First-principles data

With DFT (PBEsol), we obtain for randomly placed Ti atoms on Rh sites in Rh [Fm-3m] (5.8 per 100 lattice sites) a shortest distance from Ti to the nearest Ti of 2.86 Å, a shortest distance from Ti to the nearest Rh of 2.54 Å and a shortest distance from Rh to the nearest Rh of 2.61 Å.